First-principles data

| Formula | Symmetry | Case | Functional | Calculated minimum vertical band gap [eV] |
|---|---|---|---|---|
| rhombohedral S | R-3 | at 4 GPa | DSH | 3.159 |